According to ωB97X-D3(BJ), gaseous CH3N(CH3)Si(CH3)2PH2 has a permanent dipole moment of 1.59 D.
According to ωB97X-V, gaseous Ru(CH3CH(CH3)O)(Me-amd)(CO)2 (Me-amd: N,N'-dimethylacetamidinate) has a permanent dipole moment of 3.77 D.
At the rev-vdW-DF2 level, gaseous Fe(C8H13O3)3 (C8H13O3 has SMILES CC([O-])=CC(=O)OC(C)(C)C) (from the crystal with space group P21/c, 4 formula units per primitive cell) shows a total dipole moment of 3.37 D and an average Fe-O bond distance of 2.024 Å.
According to PBE0-D3(BJ), gaseous Ru(CO)4 has a total dipole moment of 0.98 D.
According to ωB97X-D3(BJ), gaseous In(C2H5)2F has a permanent dipole moment of 3.63 D.
According to ωB97M-V without VV10//ωB97X-D3(BJ), gaseous MgCl(NEtMe) (name: chloro(ethylmethylamido)magnesium) has a total dipole moment of 2.60 D.
According to ωB97X-D3(BJ), gaseous Mo(NH2NH)Cp2Cl has a permanent dipole moment of 4.23 D.
At the ωB97X-D3(BJ) level, gaseous Zr(N(CH3)2)3(NH2NH) shows a permanent dipole moment of 2.59 D.
At the ωB97X-D3(BJ) level, gaseous Ru(acac)2Cl (acac: acetylacetonate) shows a permanent dipole moment of 2.45 D.
At the ωB97X-D3(BJ) level, gaseous Sn(CH3)3(PH2) shows a permanent dipole moment of 1.58 D.
At the ωB97X-D3(BJ) level, gaseous CH3OSi(OCH3)(PH2)OCH3 shows a permanent dipole moment of 1.52 D.
According to ωB97X-D3(BJ), gaseous WF2I4 has a permanent dipole moment of 1.29 D.
According to ωB97X-D3(BJ), gaseous Ir(SiH2Cl)(hfac)Cl(CO) (hfac: hexafluoroacetylacetonate) has a permanent dipole moment of 1.97 D.
According to ωB97X-D3(BJ), gaseous TiCp(OH)Cl2 has a permanent dipole moment of 3.13 D.
According to rev-vdW-DF2, gaseous Fe2(StBu)2(NO)4 (from the C2/m structure with 1 formula unit per primitive unit cell) has a total dipole moment of 0.00 D, an average Fe-N bond distance of 1.643 Å, an average Fe-S bond distance of 2.203 Å and a mean ligand-bridged Fe–Fe distance of 2.637 Å.
At the ωB97X-D3(BJ) level, gaseous MoH(SiHCl2)(C6H6)(CO)2 shows a permanent dipole moment of 7.59 D.
At the ωB97X-D3(BJ) level, gaseous Ru(CH2CHCH2)(SiH3)(cod) (cod: 1,5-cyclooctadiene) shows a permanent dipole moment of 3.06 D.
According to ωB97X-D3(BJ), gaseous W(Si(OH)3)F5 has a permanent dipole moment of 1.17 D.
According to rev-vdW-DF2, gaseous Co(C13H15)2 (C13H15 has SMILES CC(C)(C)[c-]1ccc2ccccc21) (from the solid, SG P21/c, 2 formula units in the primitive cell) has a total dipole moment of 0.00 D.
According to rev-vdW-DF2, gaseous Mo(C11H19N2)2(NtBu)Cl2 (C11H19N2 has SMILES CC(C)(C)c1cc(C(C)(C)C)[n-]n1) (from the solid, SG P21/c, 4 formula units in the primitive cell, crystallographic disorder modelled as ordered) has a total dipole moment of 6.21 D, an average Mo-Cl bond distance of 2.397 Å and an average Mo-N bond distance of 2.033 Å.
At the ωB97X-D3(BJ) level, gaseous Hf(N(CH3)2)3(OOH) shows a permanent dipole moment of 1.88 D.
According to ωB97M-V without VV10//ωB97X-D3(BJ), gaseous Mo(CO)5(py) (name: pentacarbonyl(pyridine)molybdenum) has a total dipole moment of 7.72 D.
At the rev-vdW-DF2 level, gaseous Ga(iPr-guan)2H (from the crystal with space group P21/c, Z = 4 per primitive cell, hypothetical packing taken from the Al analogue) shows a total dipole moment of 2.34 D and an average Ga-N bond distance of 2.087 Å.
At the ωB97X-D3(BJ) level, gaseous Hf(CH2SiH2CH2SiH2(cyclo[CHCHCHCHC(CH3)]))(CH3O)(MeCp)(CH3) shows a permanent dipole moment of 1.94 D.
According to ωB97X-D3(BJ), gaseous Mo(SiClF2)Cp2Cl has a permanent dipole moment of 7.47 D.
According to ωB97X-D3(BJ), gaseous GeH2ClGeCl3 has a permanent dipole moment of 2.39 D.
According to rev-vdW-DF2, gaseous Ru(C17H29)(CO)2H (C17H29 has SMILES CC(C)c1c[c-](C(C)C)c(C(C)C)c1C(C)C) (from the solid, SG C2/c, 4 formula units in the primitive cell, crystallographic disorder modelled as ordered) has a total dipole moment of 5.07 D, a smallest harmonic vibrational wavenumber ν̃_min of 30 cm-1 and an average Ru-C bond distance of 2.162 Å.
At the ωB97X-D3(BJ) level, gaseous TaH2(CH3C(O)O)Cp2 shows a permanent dipole moment of 2.87 D.
According to ωB97X-D3(BJ), gaseous MoHBr(CO)5 has a permanent dipole moment of 2.98 D.
At the ωB97X-D3(BJ) level, gaseous AlH(CH3O)2 shows a permanent dipole moment of 1.14 D.